DFT results

Within LAK, O interstitial in an amorphous HfO2 stack between TiN(111) electrodes with 5.2 nm⁻² excess O (2.5 Å inside the electrode from interface 1, 8.6×10¹³ per cm²) (remark: one site in one model; only metastable here) is found to have a Bader charge of the O atom of -1.23 e.
Within HSE, O on N's site in a stack of amorphous Al2O3 between TiN(001) electrodes with 5.2 more O per nm² (in the electrode's outer plane at interface 1, at a site bonded to 5 Ti, 8.6×10¹³ per cm²) (remark: one site in one model) is found to have a Bader charge of the O atom of -1.41 e.
Within GGA-PBEsol, O on N's site in a stack of orthorhombic Hf0.5Zr0.5O2 between TiN(111) electrodes with 5.6 more O per nm² (3.5 Å inside the electrode from interface 1, at a site bonded to 6 Ti, 6.3×10¹³ per cm²) (remark: one site in one model) is found to have a Bader charge of the O atom of -1.39 e.
Within LAK, O interstitial in a TaC(001)/monoclinic HfO2(001)/TaC(001) stack (3.9 Å inside the electrode from interface 2, 7.5×10¹³ per cm²) (remark: one site in one model) is found to have a Bader charge of the O atom of -1.34 e.
Within r2SCAN+rVV10, a neutral O atom on N's site in bare GaN (10-10) slab subjected to −3.0% in-plane strain (1.24 nm² cell) (remark: includes a rearrangement of the surface; the reference has a trapped carrier, so it depends on that one's depth) is found to have a Bader charge of the O atom (in the second atomic layer) of -1.35 e.
Within HSE, the O_N substitutional defect in the TiN(001)/m-ZrO2(010)/TiN(001) heterostructure (4.2 Å inside the electrode from interface 1, at a site bonded to 6 Ti, 9.2×10¹³ per cm²) (remark: one site in one model) is found to have a Bader charge of the O atom of -1.49 e.
oxygen interstitial in an platinum(111)/amorphous Al2O3/platinum(111) stack (3.9 Å inside the electrode from interface 1, 9.9×10¹³ per cm²) was studied in HSE (remark: one site in one model; run without spin), where its Bader charge of the O atom equals -0.82 e.
oxygen interstitial in an platinum(111)/amorphous SiO2/platinum(111) stack (3.9 Å inside the electrode from interface 1, 9.9×10¹³ per cm²) was studied in LAK (remark: one site in one model; run without spin), where its Bader charge of the O atom equals -0.87 e.
Interstitial O in 3R-MoS2 (space group R3m) was studied in r2SCAN+rVV10, where its Bader charge of the O atom (defect charge 0) equals -1.25 e.
O on N's site in a stack of amorphous Ta2O5 between TiN(001) electrodes with 5.2 more O per nm² (4.3 Å inside the electrode from interface 1, at a site bonded to 6 Ti, 8.6×10¹³ per cm²) was studied in GGA-PBEsol (remark: one site in one model), where its Bader charge of the O atom equals -1.41 e.
Interstitial O in CuAu-I Ga0.5Al0.5As (an ordered alloy) was studied in r²SCAN, where its Bader charge of the O atom (defect charge 0) equals -1.44 e and its Bader charge of the O atom (defect charge -2) equals -1.64 e.
Within r2SCAN+rVV10, interstitial O in h-BN (space group P63/mmc) is found to have a Bader charge of the O atom (defect charge 0) of -0.86 e, a Bader charge of the O atom (defect charge -1) of -1.21 e and a Bader charge of the O atom (defect charge -2) of -1.56 e.